First-principles data

tetragonal intermetallic HfTiZnGa [I-4m2] by PBEsol -> K_0 125 GPa
Ba3GeO5 [P-43m] by HSE06 -> K_0 76 GPa
trigonal B2NP [P3m1] by HSEsol -> K_0 240 GPa
hexagonal intermetallic CaNi2Ga [P6_3/mmc] by PBEsol -> K_0 72 GPa
orthorhombic hafnium magnesium nitride Hf2MgN [Cmcm] by PBEsol -> K_0 114 GPa
Al3B2P5 [R3m] by PBEsol -> K_0 102 GPa
cubic barium magnesium oxide Ba3MgO4 [Pm-3m] by vdW-DF2 -> K_0 71 GPa
monoclinic ThSe2Cl2 [C2/m] by rVV10 -> K_0 23 GPa
monoclinic intermetallic Nb4CuAgAl6 [C2/m] by MACE-MPA-0 (machine-learned potential) -> K_0 149 GPa
Mg2HgZnSe4 [I-42m] by PET-MAD-S 1.6+D3(BJ) (machine-learned potential) -> K_0 52 GPa
NiWF6 [R-3] by LDA -> K_0 83 GPa
rhombohedral CaGeTe2 [R-3m] by PET-MAD-S 1.6 (machine-learned potential) -> K_0 43 GPa
NbRuCu4 [F-43m] by SevenNet-0 (machine-learned potential) -> K_0 161 GPa
cubic intermetallic V3Mo5 [Im-3m] by r2SCAN -> K_0 248 GPa
orthorhombic Na2SiP2 [Ibam] by MACE-MPA-0 (machine-learned potential) -> K_0 34 GPa
rhombohedral intermetallic BaSrCuGa [R3m] by PBEsol -> K_0 17 GPa
cubic intermetallic Ti2NbSn [Fm-3m] by PBEsol -> K_0 145 GPa
orthorhombic TiGeSi2O8 [Immm] by PBEsol -> K_0 258 GPa
cubic Sc3CPb [Pm-3m] by PBEsol -> K_0 105 GPa
orthorhombic NaGaSSe [I2_12_12_1] by PBEsol -> K_0 32 GPa
tetragonal cesium rubidium calcium antimonide CsRbCa2Sb2 [P4mm] by PBEsol -> K_0 19 GPa
tetragonal intermetallic Sc2RuCd2 [I4/mmm] by PET-OMat-S (machine-learned potential) -> K_0 70 GPa
tetragonal intermetallic Zr5Hg [P4/mmm] by PBEsol -> K_0 102 GPa
cubic intermetallic TiRuRhMg [F-43m] by PET-MAD-S 1.6 (machine-learned potential) -> K_0 152 GPa
orthorhombic tantalum vanadium carbide TaV2C2 [Immm] by HSE06 -> K_0 258 GPa
hexagonal intermetallic HfAgSn [P6_3mc] by MACE-MPA-0 (machine-learned potential) -> K_0 97 GPa
orthorhombic Ga3P2As [Pmn2_1] by r2SCAN -> K_0 83 GPa
TaVFe4Ga2 [I4/mmm] by PBEsol -> K_0 239 GPa
hexagonal Ti4AlC2S [P-6m2] by HSE06 -> K_0 170 GPa
orthorhombic strontium molybdenum oxide SrMoO4 [Cmcm] by r2SCAN -> K_0 50 GPa; vs experiment: SrMoO4 (I41/a): bulk modulus 73 GPa
hexagonal nickel vanadium phosphide NiVP2 [P6_3/mmc] by SevenNet-l3i5 (machine-learned potential) -> K_0 201 GPa
BaH4O2BrCl [Cm] by MACE-MPA-0 (machine-learned potential) -> K_0 17 GPa